{"formula": "amorphous SiO2 with 4.1 OH per nm²", "case": "reaction O-H* + SiI4 → O-SiI3* + HI (first ligand exchange), 1.45 nm² cell", "xc": "r²SCAN+rVV10", "remark": "one patch of a glass that a learned potential made; charges from the smooth valence density", "AIM charge of the reacting Si atom in the transition structure [e]": 1.88, "AIM charge of the reacting I atom in the transition structure [e]": -0.48}